At the optB86b-vdW level, the (11-20) face of CuGeAsS in R3m (film 9.6 angstroms in thickness) shows an ionisation energy of 5.01 eV.
At the PBEsol level, Cu4Si2Se5S in Cm shows an atomic volume of 19.8 Å³/atom.
At the HSE06 level, Mn3Cr2V4 in P-3m1 (remark: doubtful: it includes the strain energy of another functional's geometry) shows an enthalpy of formation of 0.59 eV per atom.
At the PBEsol level, a neutral In vacancy (site 2 of 5) in La2CuIn7 in P4mm (30-atom cell, from the pure elements) shows a formation energy E_f of -0.32 eV.
At the OFR2 level, Ir3WO8 in Immm shows a density of states N(E) averaged over approximately EF ± 0.4 eV of 0.439 states/eV per atom.
At the r2SCAN level, a neutral Mg vacancy in Mg2GeSi2O8 in C2/m (26-atom cell) shows a calculated energy of the lowest unoccupied state relative to the highest occupied state of 0.775 eV.
At the PBEsol level, silver substituting for palladium in PdNbSi in Pnma (sublattice concentration 1/8) shows a density of states N(E) averaged over approximately EF ± 0.4 eV of 0.552 states/eV per atom.
At the HSE06 level, the (001) face of AgAu in Pmma (film 10.0 angstroms in thickness) shows a work function Φ of 4.81 eV.
According to MACE-MPA-0 (machine-learned potential), a neutral Sr vacancy in SrYGa in P4/nmm (24-atom cell, from the pure elements) has a formation energy E_f of 1.79 eV.
At the r2SCAN level, a (100)-cut slab of TaHf2Si2 (thickness: approx. 14 Å, indexing: ordered cell, substitution: Nb for outermost Hf) shows a density of states N(E) averaged over approximately EF ± 0.2 eV of 0.673 states/eV per atom.
At the HISS level, the (110) face of Pt2Nb in Immm (film 9.1 angstroms in thickness) (remark: doubtful: it includes the strain energy of another functional's geometry) shows a surface energy σ of 2.09 J/m2.
According to HSE06, Rh substituting for Si in ThSi2-type YSi2 in I41/amd (1 in 20) has a density of states N(E) averaged over approximately EF ± 0.4 eV of 0.347 states/eV per atom.
At the HSE06+D3(BJ) level, NbSiSe in P4/nmm (remark: doubtful: it includes the strain energy of another functional's geometry) shows an enthalpy of formation of -0.80 eV per atom.
According to r2SCAN, titanium substituting for scandium in NbScAs in P4/nmm (sublattice concentration 1/8) has a substitutional energy of 0.74 eV.
According to revTPSS, a neutral chromium monovacancy in Al7Cr in Fm-3m (32 atoms per supercell) has a density of states N(E) averaged over approximately EF ± 0.4 eV of 0.446 states/eV per atom, a spin polarization P close to the Fermi level of -0.27 %, a total spin magnetic moment of the cell of 8.487 Bohr magnetons and a max. atomic spin moment ms of 2.780 Bohr magnetons.
According to r2SCAN, the (001) face of InLiSi2O6 in C2/c (film 5.1 angstroms in thickness) has a CBM depth below vacuum of 4.40 eV.
At the vdW-DF-cx level, arsenic substituting for sulfur (site 6 of 6) in ReMo3S6Te2 in P1 (sublattice concentration 1/12) shows a density of states N(E) averaged over approximately EF ± 0.4 eV of 0.234 states/eV per atom.
According to optB88-vdW, tin substituting for iron in Al3Fe2Si in Fd-3m (sublattice concentration 1/8) has a density of states N(E) averaged over approximately EF ± 0.4 eV of 0.499 states/eV per atom.
According to r2SCAN+D3(BJ), Ga2Te5 (digallium pentatelluride) in Cmc21 has an effective mass of electrons of 0.30 mₑ.
At the SevenNet-l3i5 (machine-learned potential) level, the (110) face of Rb2TeO2F4 in C2/m (film 10.4 angstroms in thickness) shows a surface energy σ of 0.15 J/m2.
At the PBEsol level, Mg2CdZnSe4 in Cm shows an atomic volume of 25.6 Å³/atom.
According to PBEsol+SOC, the (110) face of ZnCoMn2 in F-43m (film 4.0 angstroms in thickness) has a calculated band gap of 0.00 eV.
At the optB88-vdW level, the (001) surface of Ag8Al in I4/mmm (4.1 Å film) (remark: doubtful: it includes the strain energy of another functional's geometry) shows a surface energy σ of 1.19 J/m2.
According to mBEEF, Fe substituting for Sn in α-SnO in P4/nmm (1 in 16) has a density of states N(E) averaged over approximately EF ± 0.4 eV of 0.027 states/eV per atom, a spin polarization P close to the Fermi level of -9.51 %, a total spin magnetic moment of the cell of 4 Bohr magnetons and a max. atomic spin moment ms of 3.612 Bohr magnetons.
At the HSE06 level, gallium substituting for indium in a sheet of InS (indium monosulfide) (sublattice concentration 1/18) shows a CBM depth below vacuum of 4.18 eV.
At the r2SCAN+SOC level, In9Au16Pd2 in I4mm (pair in the close arrangement) shows a density of states N(E) averaged over approximately EF ± 0.4 eV of 0.314 states/eV per atom.
At the r2SCAN level, V2Au in C2/m shows a density of states N(E) averaged over approximately EF ± 0.2 eV of 0.948 states/eV per atom.
According to WC, In3AgAu2Ca3 in P-62m (remark: doubtful) has a density of states N(E) averaged over approximately EF ± 0.2 eV of 0.532 states/eV per atom.
According to LDA, Bi2Pd4Ba in P42/mnm has a density of states N(E) averaged over approximately EF ± 0.4 eV of 0.574 states/eV per atom.
At the HSE06 level, a (110) film of MgScZr2 (about 9 Å thick, with Zn for the outermost Mg) shows a work function Φ of 3.25 eV.
According to rVV10, a neutral aluminum monovacancy in Al2B5N7 in Cm (70 atoms per supercell) (remark: doubtful: the cell isn't fully relaxed) has a total spin magnetic moment of the cell of 2.335 Bohr magnetons and a max. atomic spin moment ms of 0.434 Bohr magnetons.
According to mTASK, ordered Si0.5Sn0.5 in P-3m1 has a calculated minimum direct band gap of 1.036 eV.